Calculated properties

We ran HSE06 on Ag2B (Fm-3m) and found that its calculated electronic band gap is 0.00 eV.
When Si7C (Pmm2) (constrained to the Ge7C lattice) is calculated with HSE06 (remark: without LO-TO splitting), the highest phonon wavenumber at q = 0 (without LO–TO splitting) is 635 1/cm.
When Ga2AlNP2 (Imm2) (at p = 4 GPa) is calculated with PET-OMat-S (machine-learned potential), the average lattice thermal conductivity at 300 K is 34.62 W m⁻¹ K⁻¹ and the κl,avg (300 K, no isotope scattering) is 35.56 W m⁻¹ K⁻¹.
When chalcopyrite CuGaTe2 (I-42d) is calculated with r²SCAN+D3(BJ) (remark: doubtful), the static relative permittivity is 13.2.
We ran PET-OMAD-S (machine-learned potential) on Tl3InP2Sb2 (C2) and found that its bulk modulus B is 44 GPa.
We ran r²SCAN+rVV10 on ZrAlN2 (I4_1/amd) and found that its heat of formation is -1.48 eV per atom.
When MoZr2N (Immm) is calculated with HSE06, the mean atomic volume is 16.6 Å^3/atom.
We ran r2SCAN on Sc5Nb2O12 (C2/m) and found that its heat of formation is -3.45 eV per atom.
When RuAu (P4/nmm) is calculated with PBEsol, the heat of formation is 0.17 eV per atom.
When InAl2NAs2 (P3m1) (under biaxial strain of -1.5% in the (0001) plane) is calculated with r2SCAN, the mean atomic volume is 19.7 Å^3/atom.
When Sr2Ru4Si2AsP (Amm2) (-1% uniaxial strain parallel to [010]) is calculated with AM05, the DOS within ~0.2 eV of EF is 0.472 states/eV per atom, the ΔE vs. the undeformed cell is 1.425 meV/atom and the longitudinal stress in uniaxial tension (+) or compression (−) is -2.583 GPa.
When Ca2GeSe3 (P-3m1) (constrained to the Ca2SnSe3 lattice) is calculated with r2SCAN, the average nearest-neighbour interatomic distance is 2.982 Å and the average distance from the Ge site to its 6 nearest neighbors is 2.944 Å.